With rev-vdW-DF2, we obtain for AlPSiS (P3m1) an elastic constant C13 of 12.25 GPa, an elastic constant C33 of 32.16 GPa, an elastic constant C44 of 8.18 GPa and a Poisson's ratio (Hill average) of 0.247.
With DFT-HSE06, we obtain for Ca2IrRhAg (Cm) a volume of 21.4 Å³ per atom.
Calculations on Ba2RuH6 (Fm-3m, No. 225) with DFT-HSE06 yield a calculated smallest direct gap of 3.447 eV.
Calculations on B2 ScRh with PET-OMAD-S (machine-learned potential) yield a shear modulus (Hill average) of 50.32 GPa, a Young's modulus (Hill average) of 134.8 GPa, an elastic constant C11 of 193.7 GPa, an elastic constant C12 of 112.1 GPa, an elastic constant C44 of 57.92 GPa and a Poisson's ratio (Hill average) of 0.339.